Simulation summary

With r2SCAN+rVV10//rev-vdW-DF2, we obtain for MoO2Cl2 adsorbed on Si-terminated tetragonal MoSi2(112) precovered with 19.4 Mo per nm² (1.24 nm² cell) (remark: the same calculation in rev-vdW-DF2 missed its lab check on clean surfaces; the surface itself rearranges; an adsorbed state may be short-lived; it may split as it lands) a surface binding energy of the adsorbate, E$_b$ (negative if bound) of -7.70 eV.